- Zn₂Ga₂O₅ in No. 160, -1.5% biaxial strain in the (10-10) plane: MACE-MPA-0 (machine-learned potential) strain-induced change in total energy 3.172 meV/atom, average in-plane normal stress (+ tensile, − compressive) -2.982 GPa
- Sc₄ZrTiIn₆ in No. 139: DFT-r2SCAN degree of spin polarisation around EF 18.47 %, max. atomic spin moment ms 1.034 μB
- Ti2ZnSn in I-4m2: DFT-PBEsol bulk modulus B0 116 GPa
- CaNiSi₂ in No. 166: DFT-r2SCAN ρ_calc 3.701 g/cm3, mean NN distance 2.497 Å, length of lattice vector a 3.858 Å, c-axis length 16.18 Å, mean Ca-site bond distance (CN = 20) 3.448 Å
- Ba₂LaRuO₆ in No. 148, -1% uniaxial strain along [11-20]: PET-OMat-S (machine-learned potential) (remark: not the ground state; without LO-TO splitting) highest-frequency Γ mode without LO–TO splitting 705 cm^-1
- PtGaGe in No. 216, on the lattice of CoGaGe: vdW-DF3-opt2 DOS near EF (about ±0.2 eV) 0.283 states/eV per atom, average Fermi velocity 10.23 10⁵ m/s
- Ag7TaO6 in R3: DFT-PBEsol volume 15.4 Å³/atom
- Pb2Ca2IBr7 in Cm: rVV10 formation energy per atom -1.72 eV per atom
- Fe₂SnGe in No. 123: DFT-PBEsol formation energy per atom 0.12 eV per atom
- Fe₃Al in No. 225, +2.4% biaxial strain in the (111) plane: DFT-PBEsol lowest ω_opt(Γ) (< 0 if imaginary) 190.0 cm^-1
- CdHg₄SeTe₄ in No. 160, +3% biaxial strain in the (11-20) plane: DFT-PBEsol strain-induced change in total energy 12.16 meV/atom, average in-plane normal stress (+ tensile, − compressive) 1.961 GPa
- Re₂CoZn in No. 99: DFT-r2SCAN total magnetic moment per atom 0.40 μ_B/atom